Simulation summary

CsCl-type FeAl ((001)-plane biaxial strain: +1.6%) was studied in PET-OMat-S (machine-learned potential) (remark: without LO-TO splitting), where its ω_max(Γ) equals 337 cm-1.
Within TPSS, ordered K0.5Li0.5NbSe3 in R32 (remark: doubtful: it includes the strain energy of another functional's geometry) is found to have an enthalpy of formation of -0.73 eV/atom.
GeSi9 in Cm was studied in SevenNet-l3i5 (machine-learned potential), where its average volume per atom equals 20.7 A^3/atom.
Sc5In2N7 in I4/mmm was studied in RPBE (remark: doubtful: the gap is so narrow that the bands may be inverted), where its conduction-band effective mass equals 0.24 m_e.